DFT results

- tetragonal diplatinum silicide [I4/mmm]: r2SCAN meta-GGA (remark: not checked against measurements) G/A (ballistic) across (001) 0.988 ×10¹⁵ S/m², G/A (ballistic) across (100) 0.499 ×10¹⁵ S/m², G/A (ballistic) across (110) 0.544 ×10¹⁵ S/m², G/A (ballistic) across (101) 0.699 ×10¹⁵ S/m², G/A (ballistic) across (111) 0.629 ×10¹⁵ S/m², direction-averaged specific Sharvin conductance 0.693 ×10¹⁵ S/m²
- hexagonal ScRhGe [P$\bar{6}$2m], geometry optimized at the r²SCAN level: LAK G/A (ballistic) across (0001) 0.770 ×10¹⁵ S/m², G/A (ballistic) across (10$\bar{1}$0) 0.141 ×10¹⁵ S/m², G/A (ballistic) across (11$\bar{2}$0) 0.142 ×10¹⁵ S/m², G/A (ballistic) across (10$\bar{1}$1) 0.645 ×10¹⁵ S/m²
- orthorhombic Rb$_5$Cd$_2$Tl$_{11}$ [Amm2], r2SCAN cell and atomic positions, with b > c > a: DFT (PBEsol) G/A (ballistic) across (001) 0.0407 ×10¹⁵ S/m², G/A (ballistic) across (100) 0.231 ×10¹⁵ S/m², G/A (ballistic) across (010) 0.0517 ×10¹⁵ S/m², G/A (ballistic) across (110) 0.221 ×10¹⁵ S/m², G/A (ballistic) across (101) 0.213 ×10¹⁵ S/m², G/A (ballistic) across (011) 0.0447 ×10¹⁵ S/m²
- zirconium thallium carbide MAX phase, geometry optimized at the r²SCAN level: DFT (PBEsol) G/A (ballistic) across (0001) 0.150 ×10¹⁵ S/m², G/A (ballistic) across (10$\bar{1}$0) 0.421 ×10¹⁵ S/m², G/A (ballistic) across (11$\bar{2}$0) 0.405 ×10¹⁵ S/m², G/A (ballistic) across (10$\bar{1}$1) 0.415 ×10¹⁵ S/m²
- CsCl-type RhBe: LAK (remark: not checked against measurements) G/A (ballistic) across (001) 1.31 ×10¹⁵ S/m², G/A (ballistic) across (110) 1.33 ×10¹⁵ S/m², G/A (ballistic) across (111) 1.35 ×10¹⁵ S/m², direction-averaged specific Sharvin conductance 1.33 ×10¹⁵ S/m²
- orthorhombic SrNi$_5$P$_3$ [Cmcm], r2SCAN cell and atomic positions, with b > c > a: r2SCAN meta-GGA G/A (ballistic) across (001) 0.308 ×10¹⁵ S/m², G/A (ballistic) across (100) 0.425 ×10¹⁵ S/m², G/A (ballistic) across (010) 0.285 ×10¹⁵ S/m², G/A (ballistic) across (110) 0.419 ×10¹⁵ S/m², G/A (ballistic) across (101) 0.429 ×10¹⁵ S/m², G/A (ballistic) across (011) 0.315 ×10¹⁵ S/m²
- LuCd3 [Cmcm], r2SCAN structure, axes c < a < b: LAK G/A (ballistic) across (001) 0.577 ×10¹⁵ S/m², G/A (ballistic) across (100) 0.383 ×10¹⁵ S/m², G/A (ballistic) across (010) 0.445 ×10¹⁵ S/m², G/A (ballistic) across (110) 0.394 ×10¹⁵ S/m², G/A (ballistic) across (101) 0.537 ×10¹⁵ S/m², G/A (ballistic) across (011) 0.566 ×10¹⁵ S/m²
- ψ-Au$_3$In$_2$, geometry optimized at the r²SCAN level: r²SCAN + SOC (remark: the lattice has imaginary phonons at 295 K in one or more functionals) G/A (ballistic) across (0001) 0.477 ×10¹⁵ S/m², G/A (ballistic) across (10$\bar{1}$0) 0.590 ×10¹⁵ S/m², G/A (ballistic) across (11$\bar{2}$0) 0.574 ×10¹⁵ S/m², G/A (ballistic) across (10$\bar{1}$1) 0.576 ×10¹⁵ S/m²
- D022 Al3Hf [I4/mmm], D022 structure: r2SCAN meta-GGA (remark: not checked against measurements) G/A (ballistic) across (001) 0.470 ×10¹⁵ S/m², G/A (ballistic) across (100) 0.520 ×10¹⁵ S/m², G/A (ballistic) across (110) 0.464 ×10¹⁵ S/m², G/A (ballistic) across (101) 0.514 ×10¹⁵ S/m², G/A (ballistic) across (111) 0.473 ×10¹⁵ S/m², direction-averaged specific Sharvin conductance 0.493 ×10¹⁵ S/m²
- LuPdAl [P-62m]: r²SCAN + SOC (remark: not checked against measurements; the lattice has imaginary phonons at 295 K in one or more functionals) G/A (ballistic) across (0001) 0.735 ×10¹⁵ S/m², G/A (ballistic) across (10$\bar{1}$0) 0.432 ×10¹⁵ S/m², G/A (ballistic) across (11$\bar{2}$0) 0.439 ×10¹⁵ S/m², G/A (ballistic) across (10$\bar{1}$1) 0.731 ×10¹⁵ S/m², direction-averaged specific Sharvin conductance 0.601 ×10¹⁵ S/m²
- Pt5TlSi [P4/mmm], r2SCAN structure: LAK G/A (ballistic) across (001) 0.430 ×10¹⁵ S/m², G/A (ballistic) across (100) 0.547 ×10¹⁵ S/m², G/A (ballistic) across (110) 0.542 ×10¹⁵ S/m², G/A (ballistic) across (101) 0.533 ×10¹⁵ S/m², G/A (ballistic) across (111) 0.544 ×10¹⁵ S/m²
- orthorhombic CaGa [Cmcm], r2SCAN cell and atomic positions, with b > c > a: r2SCAN meta-GGA (remark: the lattice has imaginary phonons at 295 K in one or more functionals) G/A (ballistic) across (001) 0.287 ×10¹⁵ S/m², G/A (ballistic) across (100) 0.611 ×10¹⁵ S/m², G/A (ballistic) across (010) 0.200 ×10¹⁵ S/m², G/A (ballistic) across (110) 0.586 ×10¹⁵ S/m², G/A (ballistic) across (101) 0.486 ×10¹⁵ S/m², G/A (ballistic) across (011) 0.297 ×10¹⁵ S/m²
- Mg2Ni3Si [R-3m]: TASK (remark: not checked against measurements) G/A (ballistic) across (0001) 0.656 ×10¹⁵ S/m², G/A (ballistic) across (10$\bar{1}$0) 0.339 ×10¹⁵ S/m², G/A (ballistic) across (11$\bar{2}$0) 0.332 ×10¹⁵ S/m², G/A (ballistic) across (10$\bar{1}$1) 0.356 ×10¹⁵ S/m², direction-averaged specific Sharvin conductance 0.451 ×10¹⁵ S/m²
- K2SrIn7 [Cmcm], r2SCAN structure, axes a < b < c: DFT (PBEsol) G/A (ballistic) across (111) 0.214 ×10¹⁵ S/m²
- 1T-Nb$_2$CS$_2$ [P$\bar{3}$m1], geometry optimized at the r²SCAN level: LAK (remark: without dispersion, so weakly bound layers or chains may lie too far apart) G/A (ballistic) across (0001) 0.0820 ×10¹⁵ S/m², G/A (ballistic) across (10$\bar{1}$0) 0.480 ×10¹⁵ S/m², G/A (ballistic) across (11$\bar{2}$0) 0.488 ×10¹⁵ S/m², G/A (ballistic) across (10$\bar{1}$1) 0.459 ×10¹⁵ S/m²
- trigonal Pt$_2$Al$_3$ [P$\bar{3}$m1]: r2SCAN meta-GGA (remark: not checked against measurements) G/A (ballistic) across (0001) 0.321 ×10¹⁵ S/m², G/A (ballistic) across (10$\bar{1}$0) 0.483 ×10¹⁵ S/m², G/A (ballistic) across (11$\bar{2}$0) 0.486 ×10¹⁵ S/m², G/A (ballistic) across (10$\bar{1}$1) 0.440 ×10¹⁵ S/m², direction-averaged specific Sharvin conductance 0.436 ×10¹⁵ S/m²